ωB97M-V/SMD//B3LYP-D4 with no outer waters predicts that the [WO₃(C₂H₄NO₂)(C₂H₅NO₂)]⁻ anion in water (distorted octahedral, singlet, ligand bound by 1 amine N and 2 carboxyl O, protonated at amine N; ligand, in any protonation state: glycinate) has a minimum Wiberg bond order between W and a carboxyl O of the ligand of 0.23, a maximum bond order (Wiberg) between W and a coordinated carboxyl O of 0.37, a WBI of the W–N bond to the ligand's amino group of 0.29, a lowest W–oxo Wiberg bond index of 1.32 and a maximum W–O(oxo) Wiberg bond index (WBI) of 1.53.